Calculated properties

1. platinum titanium silicide Pt₆TiSi₂ in P6̄, -2% biaxial strain in the (0001) plane: PET-OMat-S (machine-learned potential) E_strained − E_unstrained 6.739 meV/atom, average in-plane stress (tensile positive) -3.661 GPa
2. NaMnH3 in Pm-3m, +1.5% biaxial strain in the (111) plane: MS2 (remark: not the ground state; doubtful: it includes the strain energy of another functional's geometry) E_strained − E_unstrained -0.405 meV/atom